Calculations on corundum V2O3 (space group R-3c) (+4.5% shear strain between [0001] and [1-100]) with LDA yield a net magnetization of 0.42 μB per atom.

With r2SCAN, we obtain for Cr₂InSbO₆ (space group R3) a net magnetization of 0.60 μB per atom.

With HSE06, we obtain for RuTiSr₂O₆ (space group P4/mmm) a net magnetization of 0.20 μB per atom.

With PBE+U, we obtain for Zn₅FeEu₃ (space group R3̄) a net magnetization of 2.21 μB per atom.

With PBE, we obtain for MnFe2Ni3 (space group Pmmm) a net magnetization of 1.38 μB per atom.

With LAK, we obtain for Pd₃Co₃Fe₂ (space group P4mm) a net magnetization of 1.60 μB per atom.

Calculations on Ni₃Pt₄Fe (space group P4mm) with PBE yield a net magnetization of 0.81 μB per atom.

Calculations on Pb₂MnTiSi₂ (space group C2/m) with PBEsol yield a net magnetization of 0.56 μB per atom.

With LDA, we obtain for MnO (space group I-4m2) (+1.5% biaxial strain in the (001) plane, other dimensions held) a net magnetization of 0.00 μB per atom.

Calculations on Sn2RuTaO6 (space group Pmm2) with PBEsol yield a net magnetization of 0.06 μB per atom.

Calculations on Mn3Pb2O9 (space group Cc) with PBE+U yield a net magnetization of 0.50 μB per atom.

With PBE, we obtain for Ni₂Pd (space group C2/c) a net magnetization of 0.56 μB per atom.